First-principles data

Task: estimate the DFT (PBEsol) result for SnSiGeSe6 (space group C2, #5).
Answer: energy of mixing from SnGe2Se6 and SnSi2Se6 in the C2/c structure -1.062 meV/atom

Q: What does M06-SX give for Sn2Si3GeSe12 (space group P1) (remark: doubtful: it includes the strain energy of another functional's geometry)?
A: The energy of mixing from SnGe2Se6 and SnSi2Se6 in the C2/c structure is -0.259 meV/atom.

Q: What does DFT (PBEsol) give for Sn2SiGe3Se12 (space group P1, #1)?
A: The energy of mixing from SnGe2Se6 and SnSi2Se6 in the C2/c structure is -0.449 meV/atom.